Simulation summary

Neutral Hᵢ in Ni₈PdFeMn₂ [Amm2] (24 atoms/cell) was studied in DFT (LDA), where its density of states within about 0.4 eV of the Fermi energy equals 0.956 states/eV per atom, its spin polarisation in the vicinity of the Fermi level equals -6.98 %, its cell spin magnetic moment equals 28.18 Bohr magnetons and its largest on-site spin moment equals 3.347 Bohr magnetons. Ni₅Pt₂Co₂ [C2/m] was studied in EAM (force field), where its mean atomic volume equals 11.5 Å^3/atom. Within GAM, a neutral Al vacancy (site 2 of 3) in CuAl5 [P-6m2] (24-atom cell, Cu-rich) is found to have a defect formation enthalpy ΔH_f of 2.11 eV. a (110)-oriented NpTe surface [Fm3̄m] (8.6 Å thick layer) was studied in DFT (PBEsol), where its surface energy σ equals 1.02 J m-2. Within DFT (PBEsol), Ga₃Co₄Mn [R3̄m] is found to have a density of states within about 0.4 eV of the Fermi energy of 0.625 states/eV per atom and a largest on-site spin moment of 2.912 Bohr magnetons. YLaSiO₅ [Pc] was studied in hybrid DFT (HSE06), where its theoretical width of the largest electronic gap close to E_F equals 6.421 eV and its theoretical E_gap (HOMO-LUMO) equals 6.421 eV. SnCu₂Te₃ [Imm2] was studied in r2SCAN+SOC, where its density of states within about 0.2 eV of the Fermi energy equals 0.093 states/eV per atom. Ba3FeRuZnO9 [P3m1] was studied in DFT (PBEsol) (remark: not the ground state), where its density of states within about 0.4 eV of the Fermi energy equals 0.440 states/eV per atom, its spin polarisation in the vicinity of the Fermi level equals 28.78 %, its largest on-site spin moment equals 2.575 Bohr magnetons and its alloy formation enthalpy from the P3̄m1 parent compounds Ba₃Ru₂ZnO₉ and Ba₃Fe₂ZnO₉ equals 2.243 meV per atom. Within DFT (r2SCAN), Ti_{Nb} (next to 3 C and 3 N) in Nb₂Zr₃CN₄ [Cm] (1 out of 6) is found to have a ΔE_sub of -1.04 eV. S substituting for P in Ca5SbP2 [Fmmm] (1 in 8) was studied in DFT (PBEsol), where its ΔE_sub equals -1.14 eV. Ga₂AuPt [P3̄m1] was studied in WC (remark: doubtful: it includes the strain energy of another functional's geometry), where its formation enthalpy equals -0.37 eV atom⁻¹. a (101̄0)-oriented Ba₃Na₃AsSb₂ surface [P6̄2m] (21.6 Å thick layer) was studied in optB86b-vdW (remark: doubtful: it includes the strain energy of another functional's geometry), where its surface energy σ equals 0.70 J m-2. Within DFT (r2SCAN), GaIn₃NAs₃ [P1] is found to have an a-axis lattice constant of 4.049 Å, a lattice parameter b of 6.996 Å and a c of 7.010 Å. Within PBEsol+DMFT, the (110) surface of CoPtSi [F-43m] (9.6 Å film) is found to have a theoretical band gap E_g of 0.00 eV. Within hybrid DFT (HSE06), neutral Vac_{P} (next to 3 Al and 3 In) in ordered In₀.₇₅Al₀.₂₅P [R3̄m] (pure-element reservoirs, 32-atom supercell) (remark: doubtful: it includes the strain energy of another functional's geometry) is found to have a defect formation enthalpy ΔH_f of -0.24 eV. Within hybrid DFT (HSE06), Sn2HgS3 [I4/mmm] (remark: doubtful: it includes the strain energy of another functional's geometry) is found to have a formation enthalpy of -0.24 eV atom⁻¹.